Computed values

HSE06 hybrid DFT run on Nb-W-Rh compound Nb6WRh (space group I4/mmm), (100) facet, 6.8 Å thick film (remark: doubtful: it includes the strain energy of another functional's geometry) finished: specific surface energy = 2.7 J/m²
AM05 run on lead titanium oxide (PbTi3O7) (space group P21/m), In at the Pb position, substituted fraction x = 1/4 (remark: doubtful: it includes the strain energy of another functional's geometry) finished: substitution energy = 0.9 eV
DFT-LDA run on Ti3Nb2VN6 (space group Pmm2) finished: electronic DOS in a window of about ±0.4 eV centered on the Fermi energy = 0.507 states/eV per atom
HSE06 hybrid DFT run on Mn-Zn-Ga compound Mn2ZnGa9 (space group Cm), near configuration finished: electronic DOS in a window of about ±0.4 eV centered on the Fermi energy = 0.347 states/eV per atom, spin polarisation in the vicinity of the Fermi level = -32.20 %, total spin moment per cell = 12.4 Bohr magnetons, maximum atom-resolved spin moment = 3.372 Bohr magnetons
PET-OMat-S (machine-learned potential) run on hafnium zirconium chromium nitride (HfZr2Cr2N5) (space group C2/m) finished: incompressibility = 223 GPa
r2SCAN meta-GGA run on TaNb3W8 (space group Cm) finished: v_t (polycrystal) = 2.740 km s⁻¹, Θ_D (elastic) = 358.1 K
GGA-PBEsol run on nickel silicide (Ni3Si4) (space group R-3m), Ge at the Si position (6-fold site), substituted fraction x = 1/16 finished: electronic DOS in a window of about ±0.4 eV centered on the Fermi energy = 0.316 states/eV per atom
HSE06 hybrid DFT run on Mg-La-Ru compound MgLa4Ru (space group F-43m) finished: computed energy gap between occupied and unoccupied states = 0.000 eV
MACE-MPA-0 (machine-learned potential) run on GeCr2VS6 (space group R3) finished: ΔE_f = -0.6 eV/atom
HISS run on Ti-Rh-Cu compound Ti6RhCu (space group I4/mmm), (100) facet, 8.5 Å thick film finished: computed electronic band gap = 0.0 eV
DD-RSH-CAM run on ZrSn3S7Se (space group P3m1), neutral S self-interstitial, 36-atom supercell finished: computed widest band gap in the vicinity of the Fermi level = 1.068 eV, computed energy gap between occupied and unoccupied states = 1.068 eV
DFT-LDA run on rubidium copper oxide (RbCuO2) (space group Cmcm), (100) facet, 4.9 Å thick film finished: computed electronic band gap = 1.0 eV